First-principles data

## tetragonal Ir2RhCu (P4mm)
DFT-PBEsol results
K0: 288 GPa

## Fe2P-type Pd2Ge, (0001) in-plane biaxial strain of +1%
AM05 results
D(E) averaged from about 0.2 eV below to about 0.2 eV above EF: 0.247 states/eV per atom

## tetragonal MgP2 (I4_122)
DFT (LDA) results
mh* (harmonic average over directions): 0.299 m0
Hill-averaged shear modulus GH: 22.08 GPa
E_VRH: 57.86 GPa
elastic modulus C11: 58.83 GPa
elastic modulus C12: 45.36 GPa

## tetragonal BeHg3S4 (I-42m)
r²SCAN+D3(BJ)-ATM results
lowest optical-branch frequency at the BZ center (negative for an imaginary mode): 26.55 cm-1

## orthorhombic CaAg2SiS4 (I222)
PET-MAD-S 1.6+D3(BJ) (machine-learned potential) results
average volume per atom: 20.7 Å³/atom

## trigonal Zn8SeTe7 (P3m1), (10-10) in-plane biaxial strain of -1%
Stillinger-Weber (force field) results
elastic strain energy: 1.558 meV/atom
average in-plane normal stress (+ tensile, − compressive): -0.915 GPa

## HfNbZnC (P-3m1)
DFT-PBEsol results
elastic modulus C33: 219.1 GPa
elastic modulus C44: 72.01 GPa
polycrystalline Poisson's ratio ν (Hill average): 0.267
longitudinal sound velocity vl (polycrystalline): 5.189 km/s
transverse acoustic velocity vT in polycrystalline form: 2.925 km/s
Debye temperature ΘD from the average sound velocity: 392.0 K

## rhombohedral Sn2Pb2SeTe3 (R3m)
HSE12+SOC results
remark: doubtful: the gap is so narrow that the bands may be crossed or inverted
computed Eg: 0.13 eV

## tetragonal InGa3P2Sb2 (P-4m2), (001) in-plane biaxial strain of -1%
DFT-PBEsol results
average volume per atom: 25.2 Å³/atom

## rhombohedral Hf2CdC (R3m)
DFT-PBEsol results
lowest optical-branch frequency at the BZ center (negative for an imaginary mode): 67.83 cm-1

## Rh2Ga2Sn (P-3m1)
r²SCAN+SOC results
heat of formation: -0.47 eV atom⁻¹

## tetragonal In5P4Sb (I-4m2), (001) in-plane biaxial strain of -3%
DFT (LDA) results
average volume per atom: 25.9 Å³/atom

## orthorhombic Sr3CaS2O2 (Cmmm)
DFT-PBEsol results
average high-frequency dielectric constant: 4.629
n_avg (long-wavelength limit, mean over directions): 2.151

## tetragonal LaLuCu2O2Se2 (P4mm)
SevenNet-0 (machine-learned potential) results
elastic modulus C44: 8.15 GPa
polycrystalline Poisson's ratio ν (Hill average): 0.380
longitudinal sound velocity vl (polycrystalline): 3.789 km/s
transverse acoustic velocity vT in polycrystalline form: 1.666 km/s
Debye temperature ΘD from the average sound velocity: 217.5 K

## tetragonal InSn (P4/mmm), at p = 4 GPa
DFT-HSE06 results
computed Eg: 0.00 eV
observed: InSn (phase not stated) at ambient pressure: band gap 0 eV (a metal, no gap)

## rhombohedral NiVF6 (R-3), in the NiWF6 lattice
DFT-r2SCAN results
maximum local spin moment: 1.755 μ_B

## rhombohedral In3BP4 (R3m), in the Ga3BP4 lattice
AM05 results
computed Eg: 0.00 eV

## Sn2HfSiO8 (Cmmm)
r²SCAN+rVV10 results
mh* (harmonic average over directions): 1.817 m0

## rhombohedral Sn2Si3 (R3m), in the Ge2Si3 lattice
DFT-PBEsol results
D(E) averaged from about 0.2 eV below to about 0.2 eV above EF: 0.107 states/eV per atom

## SrZrP2O8 (C2/m)
PBE0+SOC results
average volume per atom: 14.1 Å³/atom

## MgIn2HfO6 (R3)
r²SCAN+D3(BJ) results
average high-frequency dielectric constant: 4.052
n_avg (long-wavelength limit, mean over directions): 2.013
refractive index difference ne − no: -0.061

## Ti3MnFe2 (P4/mmm), at 8 GPa
r²SCAN+SOC results
magnetic moment: 0.09 μB per atom

## orthorhombic WCoRu (Imm2)
DFT-r2SCAN results
mass per unit volume: 14.02 g/cm³
average nearest-neighbor distance: 2.633 Å
a-axis lattice constant: 2.730 Å
b-axis lattice constant: 3.732 Å
unit cell dimension c: 7.996 Å
mean distance between the ruthenium site and the 12 closest atoms: 2.677 Å

## tetragonal CdHgZn2Se4 (P-42m), +3% shear deformation between [110] and [001]
DFT-r2SCAN results
remark: without LO-TO splitting
maximum zone-center phonon frequency (no LO-TO splitting): 199 cm-1